[r2SCAN] Al₃Rb₆H₄F₁₁ in Pmmm, #47: hole self-trapping energy = 1.34 eV, STH level depth = 3.18 eV
[r2SCAN] UCo₃B₂ (uranium cobalt boride) in P6/mmm, #191: bulk modulus B = 241 GPa